## Li2PbCeBr8 (space group P-1)
r²SCAN+rVV10 shifted to the HSE06 gap results
refractive index at long wavelengths: 2.03
electronic permittivity: 4.10
refractive index at 589 nm: 2.41
birefringence at long wavelengths: 0.127
birefringence at 589 nm: 0.522
onset of direct absorption at 1 per μm: 2.06 eV